First-principles data

We ran r2SCAN with HSE06 band edges on a F-on-Se substitution (F_Se) in GeIrSe in P2₁, No. 4 (site at 0.34 0.26 0.94, multiplicity 2, Wyckoff letter a) and found that its zero-phonon line (ZPL) for electron capture at q = 0 is 0.70 eV, its Franck-Condon shift d_FC for capture of an electron by a center of charge 0 is 0.31 eV, its average phonon energy ⟨ħω⟩ for electron trapping at a defect of charge 0 is 20 meV, its lower limit on the Huang–Rhys factor for electron capture by a center of charge 0 is 15.4, its classical electron capture barrier for charge state 0 is 0.12 eV and its emission maximum assuming radiative electron capture by a center of charge 0 is 0.38 eV. When the (0001) surface of Ca2Pt3O8 in R-3m (ending in Ca over 3 O, from the bulk band edges) is calculated with HSE06, the ionization energy is 4.08 eV. We ran HSE06 on a Tl interstitial (Tlᵢ) in TlVO(SO₄)₂ in P2₁2₁2₁, No. 19 (remark: further charges may be stable) and found that its (+1/0) donor level above the valence band is 1.67 eV and its (+1/0) donor level below the conduction band is 1.05 eV. We ran r²SCAN on alpha-NaFeO2-type SrHfN₂ in R-3m, No. 166 and found that its volume is 14.3 A^3/atom. When a dilute Au solute in NbP in I41md is calculated with r²SCAN (remark: it replaces Nb), the dissolution energy at saturation is 2.58 eV and the volume difference relative to the pure host is 3.7 Å³ per solute atom. We ran r2SCAN with HSE06 band edges on an O vacancy (V_O) in GaAlO₃ in Pna2₁, No. 33 (site at 0.15 0.83 0.82, multiplicity 4, Wyckoff letter a) (remark: further charges may be stable) and found that its zero-phonon energy for hole capture at a centre of charge +1 is 4.07 eV, its reorganisation energy λ for hole capture by a centre of charge +1 is 1.59 eV, its mean phonon energy ħω for hole capture at q = +1 is 63 meV, its S (Huang–Rhys, lower bound) for h⁺ capture at q = +1 is 25.2, its classical barrier height E_b for nonradiative h⁺ capture at q = +1 is 0.97 eV and its photoluminescence peak energy for radiative recombination of a valence-band hole with the defect in charge state +1 is 2.48 eV. We ran r2SCAN+rVV10 with HSE06 band edges on Se on Sn's site in Ag2SnSe3 in Imm2 (in the growth that favours it most) and found that its formation energy for E_F in the middle of the band gap is 0.90 eV. We ran r2SCAN+rVV10 with HSE06 band edges on a N-on-Se substitution (N_Se) in silicon diselenide in P2₁/c, No. 14 (at (0.49, 0.19, 0.73), Wyckoff 4e, for the growth condition that minimizes the defect's E_f) (remark: further charges may be stable) and found that its formation energy (charge 0, Fermi level at VBM) is 2.38 eV and its formation energy (charge -1, Fermi level at VBM) is 3.28 eV. When the (2-1-11) surface of BiB2O4F in P32 (ending in O over BO and, on the other side, ending in O over O and O) is calculated with r²SCAN, the averaged surface energy E_surf is 0.67 J/m2, the energy of occupied surface states above the valence band maximum is 0.75 eV, the depth of empty surface states below the conduction band minimum is 0.55 eV and the mean tensile surface stress averaged over in-plane directions is -0.2 N/m. When the (101) surface of CaRh2Sn2 in P4/nmm (ending in half a plane of Ca over RhSn) is calculated with r²SCAN, the half the trace of the surface stress tensor (tensile positive) is 1.5 N/m. When the (110) facet of Dy₃InN in Pm-3m, No. 221 (terminated by DyInN over 2 Dy) is calculated with r²SCAN, the work function φ is 3.20 eV. We ran r²SCAN on a pair of Bi_La and La_Bi antisite defects in LaBiO₄ in P2₁/c, No. 14 (charge: 0) and found that its ΔE for site exchange of a nearby atom pair is 2.11 eV.